Simulation summary

intermetallic Pt3CuAl4 (space group #47) by vdW-DF-cx (remark: doubtful: it includes the strain energy of another functional's geometry) => ΔHf -0.8 eV atom⁻¹
Al6C3N2 (space group #166) by GGA-PBEsol => ΔHf -0.5 eV atom⁻¹
CsK3Cl8F4 (space group I4/mmm) by r²SCAN => ΔHf -1.5 eV atom⁻¹
CaLaZn (space group I4mm) by vdW-DF-cx => ΔHf -0.1 eV atom⁻¹
CoPt4Ni3Si4 (space group Pm) by r²SCAN => ΔHf -0.6 eV atom⁻¹
Rb2ZnGeSe4 (space group P4/nbm) by GGA-PBEsol => ΔHf -0.8 eV atom⁻¹
WHf2SSe5 (space group #8) by rev-vdW-DF2 => ΔHf -1.0 eV atom⁻¹
Ta4Fe2NiPtSn4 (space group I-4) by HSE => ΔHf -0.1 eV atom⁻¹
intermetallic TiFePd2 (space group #139) by r2SCAN-L => ΔHf -0.4 eV atom⁻¹
cadmium magnesium zinc sulfide (CdMg2ZnS4) (space group #156) by AM05 => ΔHf -1.0 eV atom⁻¹
Bi2Sb2Se3Te3 (space group #10) by r2SCAN+D3(BJ) => ΔHf -0.3 eV atom⁻¹
intermetallic Ta2Ir3Co3 (space group #6) by r²SCAN => ΔHf -0.4 eV atom⁻¹
yttrium gallium oxide (Y3GaO) (space group #221) by GGA-PBEsol => ΔHf -1.5 eV atom⁻¹
intermetallic AgIr2Cu21 (space group #10) by PET-OMat-S (machine-learned potential) => ΔHf 0.1 eV atom⁻¹
intermetallic Ru2Rh4CoCu (space group #21) by r²SCAN (remark: doubtful: it includes the strain energy of another functional's geometry) => ΔHf 0.1 eV atom⁻¹
Mo2V2S3Te5 (space group #156) by vdW-DF2 => ΔHf -0.4 eV atom⁻¹